| Compound | Space group | Case | Theory | Remark | Gallium-69 contact hyperfine constant [MHz] | ⁶⁹Ga anisotropic hyperfine parameter b (A∥ = a + 2b) [MHz] |
|---|---|---|---|---|---|---|
| wurtzite GaN | P63mc | Fe on Ga's site next to Zn on Ga's site, charge 0, spin 2, about C1 symmetry, nucleus: Ga with 4 N at 1.94 to 1.98 Å, 3.2 Å from the atom with the most spin | HSE06 | the isotropic part lacks core polarization | 12.6 | 1.43 |